Computed values

## bilayer of α-In2Se3-type Al2Se3 (fourfold side down) in AbBcA BcCaB stacking, stacking written from the bottom layer up, anion sites capitalized
optB86b-vdW results
remark: not checked against measurements; rough, as the gap is nearly or fully closed; sensitive to the choice of valence shells
van der Waals gap (distance between facing atomic planes): 3.232 Å

## a bilayer of BiTeBr (Te-Bi-Br from the bottom) on BiTeBr (Br-Bi-Te from the bottom) in AcB CaB stacking, sites lettered from the bottom, anions in capitals
r2SCAN+rVV10 results
remark: not checked against measurements
van der Waals gap (distance between facing atomic planes): 3.281 Å
Δφ (electrostatic potential in vacuum, above minus below): -33.0 mV
rigid-layer shear mode frequency: 12.7 cm-1
rigid-layer breathing mode frequency: 22.1 cm-1
average electrostatic potential at the top-layer atoms relative to the bottom-layer atoms: -35.5 mV
bottom-to-top interlayer electron transfer Δn: 1.23 ×10¹² cm⁻²